We ran HSE06 on HfMo5Ga2 (P-4m2) and found that its theoretical E_gap is 0.00 eV.

We ran PBEsol on Li3Nb2VCo3Al3 (Imm2) and found that its cell volume per atom is 12.4 Å^3/atom.

When Ca3SnPb2Te6 (C2/m) is calculated with PBEsol, the reciprocal of the direction-averaged inverse hole effective mass is 0.098 m0, the Voigt–Reuss–Hill shear modulus is 24.42 GPa, the aggregate Young's modulus Y (VRH) is 61.70 GPa, the maximum zone-centre phonon frequency ω_max of the modelled cell is 160.8 cm^-1, the enthalpy of mixing ΔH_mix from the P4/mmm end members CaSnTe2 and CaPbTe2 is 0.233 meV atom⁻¹ and the ν_VRH is 0.263.

When ZrAuGa (F-43m) is calculated with SevenNet-l3i5 (machine-learned potential), the E_f is -0.51 eV/atom.

When La2Al2S (R-3m) is calculated with mBEEF, the average DOS within approximately ±0.2 eV of the Fermi level is 0.395 states/eV per atom.

When CdAsP (C2) is calculated with PBEsol, the cell volume per atom is 23.0 Å^3/atom.

When RbBaSrO6Cl (R3m) is calculated with evGW0@r²SCAN, the theoretical E_gap is 3.73 eV.

When CdHgZn2Se4 (P3m1) is calculated with PET-OMAD-S (machine-learned potential), the min. optical phonon freq. at Γ (imag. as negative) is 23.17 cm^-1.

We ran PBEsol on Ca2Sn3Zn (P1) and found that its cell volume per atom is 25.3 Å^3/atom.

We ran PET-OMat-S+D3(BJ) (machine-learned potential) on InAl7As5P3 (R3m) and found that its C44 is 34.09 GPa, its ν_VRH is 0.277, its Vickers hardness (empirical model) is 5.890 GPa, its longitudinal wave velocity of the polycrystalline aggregate is 5.954 km/s, its shear sound speed (polycrystalline) is 3.305 km/s and its Debye temperature derived from elastic moduli is 388.7 K.

We ran rVV10 on 3R-MoS2 (R3m) (shear strain of +2.4% between the [1-100] and [0001] directions) and found that its min. optical phonon freq. at Γ (imag. as negative) is 268.5 cm^-1.

When rhombohedral Ni3C (-1% uniaxial strain parallel to [11-20]) is calculated with r2SCAN, the a-axis length is 4.556 Å, the lattice constant c is 12.86 Å, the ρ is 8.168 g/cm^3, the mean nearest-neighbor separation is 1.863 Å, the minimum first-shell coordination distance d_min of Ni is 1.862 Å and the maximum first-shell bond length around nickel is 1.868 Å. When unstrained Ni3C (rhombohedral, R-3c) is measured, a = 4.553, c = 12.92 Å (hexagonal axes). When unstrained Ni3C (trigonal, R-3c) is measured, the density is 7.957 g/cm³.

We ran PBEsol on Cd2SnPbGe2P2As2 (P1) and found that its cell volume per atom is 23.9 Å^3/atom.

We ran PET-MAD-S 1.6 (machine-learned potential) on Pb2BiInS5 (Cmc21) (keeping the Ba2BiInS5 lattice) and found that its min. optical phonon freq. at Γ (imag. as negative) is -33.96 cm^-1.

We ran PBEsol on SrZn5 (P6/mmm) and found that its min. optical phonon freq. at Γ (imag. as negative) is 58.64 cm^-1.

We ran DD-RSH-CAM on Na2CaO2 (P-3m1) and found that its theoretical E_gap is 5.94 eV.